First-principles data

| crystal | symmetry | system | method | remark | γ_surf [J/m²] |
|---|---|---|---|---|---|
| (110) Ta₃W₁₃ surface | Pm3̄m | - | DFT (r2SCAN) | - | 3.43 |
| (331) NbFeSb surface | F4̄3m | no spin | r²SCAN+rVV10 | may be polar | 2.50 |
| (221̄) clinoenstatite-type MgGeO₃ surface | - | - | DFT (r2SCAN) | - | 1.17 |
| (112̄1) CaCu5-type YCu₅ surface | - | - | DFT (r2SCAN) | - | 1.53 |
| (110) beta-MgPd₃ surface | - | - | DFT (r2SCAN) | - | 1.57 |
| (101) AgInSeS surface | I2₁2₁2₁ | - | r²SCAN+rVV10 | - | 0.51 |
| (101) Zr₂V₃Si₄ surface | Pnma | - | DFT (r2SCAN) | - | 2.25 |
| Ag8In7IrTe8Se8 | C2 | (110) surface | r²SCAN+rVV10 | perhaps lowered by a distortion | 0.49 |